Formula  Case  Theory  Remark  dNN(Au–Si) [angstrom]  Radial force constant of the shortest Au–Si pair [eV/Å²]  Gold–silicon separation for the 2nd through 4th closest neighboring silicon atoms [angstrom]  Au–Si stretching force constant for the 2nd to 4th nearest Si atoms [eV/Å²]
zinc-blende Ge0.5Si0.5  gold on the germanium site (Au_{Ge}), ordered approximant, net defect charge +1 e  r²SCAN  rough, as its electronic state depends on the k-points  2.36  8.5  2.42  5.2